Calculated properties

Calculations on a neutral indium self-interstitial in In2Ir (Fm-3m, #225) (24-atom simulation cell) with r²SCAN-L yield a near-Fermi-level density of states (DOS, window half-width ≈ 0.4 eV) of 0.411 states/eV per atom.